{"formula": "copper", "xc": "PBEsol", "D(E) averaged from about 0.4 eV below to about 0.4 eV above EF [states/eV per atom]": 0.326, "Drude plasma energy ħω_p averaged over directions [eV]": 9.105, "direction-averaged resistivity scaling figure of merit (ρ0λ) [10⁻¹⁶ Ω m²]": 6.544, "expt.": "plasma energy = 9.04 eV (unscreened Drude value)"}
{"formula": "TaNbP2", "sg": "Cm", "case": "neutral Ta interstitial, 36-atom cell", "xc": "PBEsol", "D(E) averaged from about 0.4 eV below to about 0.4 eV above EF [states/eV per atom]": 0.330}
{"formula": "LaIn3", "sg": "No. 221", "case": "Sb substituting for In, 16.7% Sb", "xc": "rSCAN", "D(E) averaged from about 0.4 eV below to about 0.4 eV above EF [states/eV per atom]": 0.522}
{"formula": "Al4Sb3N", "sg": "No. 215", "xc": "rev-vdW-DF2", "D(E) averaged from about 0.4 eV below to about 0.4 eV above EF [states/eV per atom]": 0.367}